Calculated properties

We ran r2SCAN-L on Li$_{2}$MgSiS$_{4}$ in I-42m and found that its direction-averaged hole mass m$_{h}$ (harmonic mean) is 1.555 mₑ.
When V$_{6}$Ti$_{2}$C$_{4}$AsP$_{3}$ in Cm is calculated with vdW-DF3-opt1, the density of states within about 0.4 eV of the Fermi energy is 0.417 states/eV per atom.
When TaCd$_{2}$N$_{3}$ in C2/m (uniaxial strain ε = +2.4% along [100]) is calculated with GGA-PBEsol (remark: doubtful), the direction-averaged hole mass m$_{h}$ (harmonic mean) is 0.613 mₑ.
We ran LDA on AlAgNiTi in F-43m and found that its cell volume per atom is 13.6 Å^3/atom.
When Hg$_{2}$Mg$_{2}$STe$_{3}$ in R3m is calculated with r²SCAN, the formation energy per atom is -0.63 eV/atom.
We ran GGA-PBEsol on AgNi$_{2}$Sc$_{3}$ in P4/mmm ((100) biaxial strain, ε = -2.4%) and found that its density of states within about 0.2 eV of the Fermi energy is 0.715 states/eV per atom and its average in-plane stress (tensile positive) is -3.668 GPa.
When C$_{28}$H$_{24}$N$_{2}$O$_{4}$S$_{4}$ in P-1 is calculated with rVV10, the average electron effective mass is 2.13 mₑ.
When Co in Pm-3n is calculated with LDA, the net spin moment is 1.63 Bohr magnetons per atom. Experimentally, Co (close-packed) has a saturation moment per atom of 1.7 μB.
We ran HSE06 on Zr4PtSi4 in C2/m and found that its density of states within about 0.2 eV of the Fermi energy is 0.417 states/eV per atom.
We ran PBEsol+D3 on LiAg2PCl6 in R3 (-1% biaxial strain in the (0001) plane) and found that its calculated bandgap energy is 2.91 eV.
When MnIr$_{5}$Ta$_{2}$ in Amm2 is calculated with GGA-PBEsol, the density of states within about 0.2 eV of the Fermi energy is 0.579 states/eV per atom, the DOS spin polarization near E$_{F}$ is -24.04 % and the maximum spin magnetic moment on a single atom is 2.221 Bohr magnetons.
We ran SevenNet-l3i5 (machine-learned potential) on Ga$_{5}$NiMoHf in Pmm2 and found that its formation energy per atom is -0.27 eV/atom.
When Al$_{5}$NiPt$_{2}$Co$_{2}$ in Amm2 (uniaxial strain ε = +2.4% along [010]) is calculated with SCAN+rVV10, the net spin moment is 0.18 Bohr magnetons per atom.
When InSn$_{4}$AuSb$_{4}$ in P2 is calculated with GGA-PBEsol, the formation energy per atom is 0.03 eV/atom.
We ran MACE-MPA-0 (machine-learned potential) on Al$_{4}$Cu$_{2}$AgIr in P3m1 (uniaxial strain ε = -1.6% along [0001]) and found that its cell volume per atom is 15.2 Å^3/atom.
When Ga$_{2}$In$_{2}$P$_{3}$As in Pm ((001)-plane biaxial strain: +1.5%, cell clamped out of plane) is calculated with HSE06@PBE, the calculated bandgap energy is 0.80 eV.